| Formula | Symmetry | System | Functional | Remark | Result |
|---|---|---|---|---|---|
| amorphous InGaZn₄O₇ capped with amorphous Al₂O₃ | - | O atom (bonded to 1 H at 0.97 Å and 3 Al at 1.98 to 2.10 Å; bonded to the added H; 1.7 Å into the amorphous Al2O3 from the interface) at an O vacancy with added 2 H (charge +4; 0.1 Å into the amorphous InGaZn4O7 from the interface) in a stack | HSE06 ΔSCF | atoms' shifts narrowly missed their lab check; one small model of the interface; includes a wider rearrangement of the stack; the passivant doesn't stay bonded at the defect | core-level shift (CLS) of O 1s from its mean binding energy inside the pristine (defect-free) amorphous Al₂O₃ 2.90 eV |
| elementary step *SiFI₂ → *SiFI + *I on tetragonal-phase MoSi₂(110) with mixed Mo/Si termination | - | - | harmonic transition-state theory on RPBE//rev-vdW-DF2 | - | log10 k_fwd (s⁻¹) at 200 °C 10.9; log10 k_fwd (s⁻¹) at 300 °C 11.2; log10 k_fwd (s⁻¹) at 400 °C 11.4; lg(k_rev/s⁻¹) at 300 °C, site-normalised, unit coverages 12.1 |
| a-Al₂O₃ with F coverage of 7.2 nm⁻² | - | surface O atom (bonded to 2 Al, and to Si of the adsorbate; 1.9 Å below the adsorbate-free surface's top heavy atom) beside reacted SiHCl3 (split into Cl2HSi (on O) and Cl (on Al)), adsorbed at a surface density of 0.90 × 10¹⁴ per cm² | r²SCAN+rVV10 | one small patch, and a learned potential made the glass; the surface is metastable, as it has a lower form; other products may be lower | d_min(O–Al) 1.88 Å; length of the longest oxygen–aluminum bond 2.04 Å; interatomic distance of the O-Si bond (substrate to adsorbate) 1.67 Å |
| bare (110)-oriented tantalum surface | - | ordered monolayer of the carboxylic acid C5H10O2 (R-COOH → RCOO* + ½ H2, R = butyl), 5.21 molecules/nm², 2 per cell | rev-vdW-DF2 | not checked against measurements; a carboxylate has bent over, and binds through its carbon too | ΔE_rxn per molecule (vs uncoated surface + gas, negative if favourable) -3.44 eV; grafting energy per unit area from the vapour onto the ungrafted surface (negative = favourable) -18.0 eV/nm² |
| gaseous GeMeF2 | - | name: difluoro(methyl)germanium | G0W0@ωB97X-D3(BJ)//ωB97X-D3(BJ) | not checked against measurements | binding energy of occupied level 19, counted from the highest, with levels of like energy grouped 36.3 eV |
| reaction Ru(acac)2(CO)2* → Ru(acac)(CO)2* + acac* on Al-terminated RuAl(100) precovered with 22.3 Ru per nm² | - | 1.61 nm² cell, acac: acetylacetonate | rev-vdW-DF2 | this method missed its lab check on clean surfaces' barriers; the program warned about an electronic state; the search may have missed a lower arrangement of the layer; the clean surface was searched harder than the layer; DFT didn't follow the whole path; it binds differently on the clean surface | change in apparent activation energy relative to the clean surface, both measured from the gas phase -1.08 eV |
| vacuum-separated Hf₀.₅Zr₀.₅O₂ (100) slab containing 8 cation planes and constructed from the tetragonal structure (space group P42/nmc) | - | Miller indices referred to a 3.6 × 3.6 × 5.2 Å cell, alternating Hf and Zr planes, 1 NH₃ adsorbed per 37 Å² cell on each surface | one-shot HSE06 on r²SCAN+rVV10 orbitals and geometries | not checked against measurements; it may have no barrier to the lower form; sensitive to the arrangement of H; only metastable; the k-mesh can miss a band edge | electron affinity from the bulk CBM, averaged over both surfaces 1.02 eV |
| a 3-atom Re cluster on bare rutile TiO2(110) | - | lowest form found, unreacted with the surface | rev-vdW-DF2 | the same calculation in r2SCAN+rVV10 missed its lab check; depends on the slab's thickness | energy per metal atom referenced to the bulk phase of the metal 3.10 eV; E_bind per atom, free-atom reference (positive = stable) 4.99 eV |
| WBr5 adsorbed on Si-terminated tetragonal WSi2(112) precovered with 5.6 Br per nm² | - | 1.24 nm² cell | optB88-vdW//rev-vdW-DF2 | the same calculation in rev-vdW-DF2 missed its lab check on clean surfaces; the surface itself rearranges; the layer rearranges into a higher form than its reference, and a lower one may exist; the layer has a lower arrangement that the search missed; it binds differently on the clean surface | E_ads − E_ads(clean surface), positive if weaker 2.76 eV |
| β-Si₃N₄ (101̄0) surface without adsorbates | - | O atom (bonded to 2 O) of intact adsorbed O3, adsorbed at a surface density of 0.76 × 10¹⁴ per cm² | PBEsol ΔSCF on r²SCAN+rVV10 geometries | not checked against measurements; a bond of the surface opens; less sure, as electrons probably drifted into a level that the hole pulls down | O 1s CLS vs. O bonded to 2 O in gas-phase O₃ -6.82 eV |
| alpha-quartz SiO2 | P3221 | F on O's site next to Sn on Si's site, net spin 0 μB at charge +1 and 1 μB at charge 0, in a metastable form at charge +1 | r2SCAN meta-GGA | it has rearranged away from the named sites | offset ΔQ of the potential energy curve minima for charge states +1 and 0 7.75 amu^½ Å; max. atomic displacement, +1/0 0.59 Å |
| elemental silicon (Si) | - | Se on a lattice site adjacent to Te on a lattice site (Se_Si–Te_Si), charge +1, spin 1/2, about C3v symmetry, nucleus: Te with 3 Si at 2.57 Å, part of the defect, 4.08 Å from the atom with the most spin | DD-PBE0 on HSE06 geometries | probably depends on the cell's size; sensitive to the k-mesh; the isotropic part lacks core polarization | ¹²⁵Te isotropic hyperfine coupling constant A_iso -460 MHz; anisotropic ¹²⁵Te hyperfine constant b (A∥ = a + 2b) -4.68 MHz |
| Co at the Σ3 (112)[1-10] symmetric tilt grain boundary in fcc Cu | - | substituting for Cu, 1.6 solute atoms per nm² | LDA + Landauer transport | the same calculation in r2SCAN missed its lab check on pure metals' clean boundaries; the solute hardly binds there; the solute's site lies off the boundary plane; the functionals differ widely on the added resistance; what a magnetic solute adds depends strongly on the functional; may not be converged | ΔRA relative to the clean boundary 0.123 fΩ m²; area-normalized resistance 0.224 fΩ m²; mean electron reflectivity 20.2 %; G/A (Landauer) 0.9006 ×10¹⁵ S/m² |
| cyclo[CCH₂CH₂CHCHCH₂CH₂CH] on the Al/Cu-terminated θ-CuAl₂(101) surface | - | - | RPBE//rev-vdW-DF2 | the same calculation in rev-vdW-DF2 missed its lab check | ΔEf [CH₄(g)/H₂(g) reference] 9.75 eV |
| t-ZrO₂ (P42/nmc) doped with N and H at 1.56% and 1.56% of the anion positions, respectively | - | fully relaxed Zr₃₂O₆₂NH supercell | r²SCAN+rVV10 | not checked against measurements | one third of the trace of the optical dielectric tensor 5.18 |
| gaseous SiCpF3 | - | name: (cyclopentadienyl)trifluorosilane | binary-encounter-Bethe (BEB) theory on Hartree-Fock orbitals with an ωB97M-V threshold | this method missed its lab check | σ_max (total electron-impact ionization) 14.7 Å² |